Computed values

Compound	System	Method	Remark	Result
an O vacancy in amorphous Sn-Zn oxide (Sn:Zn = 1:1)	24 sampled sites that can trap electrons, Fermi level at the conduction band minimum	DD-PBE0	a learned potential made the glass; not checked against measurements	share of sites most stable in charge state 0 83 %; share of sites most stable in charge state +2 17 %
oxygen vacancy in amorphous indium–lanthanum oxide (In:La atomic ratio 5:1)	sample size 12 (sites that can act as electron traps), Fermi level at EC	HISS	a learned potential made the glass; not checked against measurements	share of sites most stable in charge state 0 58 %; share of sites most stable in charge state +2 42 %
an O vacancy in amorphous In-Zn oxide (In:Zn = 1:2)	26 sampled sites that can trap electrons, Fermi level at the conduction band minimum	r2SCAN meta-GGA	a learned potential made the glass; not checked against measurements	share of sites most stable in charge state 0 4 %